First-principles data

r2SCAN+rVV10 run on YbMn2Sb2 in P-3m1 (remark: 4f moments left out) finished: net moment = 0.00 μB per atom
PBE+U run on Ca5Mn4CO13 in Pm finished: energy of formation = -2.60 eV per atom
LDA (VWN) run on SnGeO2 in P4/nmm, +1.6% biaxial strain in the (001) plane, other dimensions held finished: mean electron mass = 0.30 electron masses
GGA-PBEsol run on orthorhombic LaBCO, biaxial ε∥ = +1%, (001) plane finished: mean in-plane stress, positive in tension = 2.552 GPa
AM05 run on H2TeO3 in P1 finished: hole mass (harmonic mean over directions) = 2.520 m_e
GGA-PBE run on InGa2AlS6 in R3 finished: hole mass (harmonic mean over directions) = 0.622 m_e
PBE+rVV10L run on CoNi2Al3 in P4/mmm, sheared by +2.25% between the [100] and [001] axes finished: density of states within about 0.2 eV of the Fermi level = 0.498 states/eV per atom, energy relative to the unstrained cell = 2.455 meV/atom, shear stress = 2.927 GPa
r2SCAN+rVV10 run on VRuSi in F-43m finished: density of states within about 0.2 eV of the Fermi level = 1.423 states/eV per atom, mean Fermi velocity = 2.412 10⁵ m/s